DFT results

Ti3W4, (0001) film, about 13 Å thick ({111} on the underlying cubic axes), with Ta for the outermost W by HSE => density of states N(E) averaged over approximately E_F ± 0.2 eV 0.925 states/eV per atom
WMoGeSi3 (Cmcm), (010) surface, 11.9 Å film by HSE => density of states N(E) averaged over approximately E_F ± 0.2 eV 0.189 states/eV per atom